DFT results

transition-state theory on r2SCAN+rVV10 (no better than guessing on published processes) gives the initial uptake of Co(CO)3(NO) with no inhibitor on clean Cu(111) surface versus an a-SiO<sub>2</sub> surface with 4.1 OH groups per nm² (partial pressure of the precursor: 10 Pa) (remark: this method missed its lab check on sticking probabilities; first steps on ideal surfaces, not a film's selectivity; one patch of a glass that a learned potential made; the slab has a lower form; this approach missed its lab check on selectivity) a log10 of the uptake rate on Cu(111) over that on SiO2 (150 °C) of 14.7.